| formula | system | method | remark | ⁷¹Ga QCC (C_Q) [MHz] | electric field gradient asymmetry parameter |
|---|---|---|---|---|---|
| amorphous InGaZnO4 of low density (4.75 g/cm³) | Ga atom (bonded to 4 O at 1.81 to 1.95 Å) (the lower in coupling of 2 such), defect-free, quenched sample 4 | r²SCAN | such values missed their lab check; a learned potential made the glass | 22.3 | 0.20 |